## orthorhombic RbNp2F11 in Ibam
r2SCAN+U results
volume: 21 Å³ per atom